Calculated properties

Compound, Space group, Theory, ρ_calc [g/cc], Energy relative to competing phases [meV per atom]
Zn3Ni13O16, P4/mmm, r2SCAN+U, 6.82, 21